Within SCAN, WZrGe2 (P4/mmm, #123) (pressure: 5 GPa) is found to have a density of states N(E) averaged over approximately EF ± 0.2 eV of 0.603 states/eV per atom and a Fermi velocity averaged over the Fermi surface of 4.515 10⁵ m/s.